DFT results

When GeSc2Se2Te2 (space group Pmm2) (-0.75% biaxial strain in the (010) plane) is calculated with DFT (PBE), the maximum first-shell Te–neighbour separation r_max is 2.976 angstrom and the perpendicular strain ε_⊥ along the (010) normal is 0.193 %.
When ordered HgS0.5Se0.5 (space group #160) (using the Cd2SSe cell parameters) is calculated with SCAN, the calculated E_gap is 0.00 eV.
We ran SevenNet-l3i5 (machine-learned potential) on NdCoNi2B4 (space group Pm) (remark: without LO-TO splitting) and found that its highest phonon wavenumber at q = 0 (without LO–TO splitting) is 660 1/cm.
We ran optB88-vdW on SnTiS2Te2 (space group #6) and found that its V/N is 27.6 Å3/atom.
We ran DFT (PBE) on ordered MgS0.5Te0.5 (space group #123) (at a pressure of 2 GPa) and found that its CBM effective mass is 0.26 m_0.
When TbEu2Co3Pb (space group #63) is calculated with PBE+U, the formation enthalpy is -0.03 eV atom⁻¹.
We ran DFT (PBE) on MnCoB2 (space group Pmn21) (+2.4% uniaxial strain along [001]) and found that its V/N is 8.1 Å3/atom.
When 4H-Cu (space group P63/mmc) is calculated with PET-OMat-S (machine-learned potential) (remark: without LO-TO splitting), the highest phonon wavenumber at q = 0 (without LO–TO splitting) is 246 1/cm.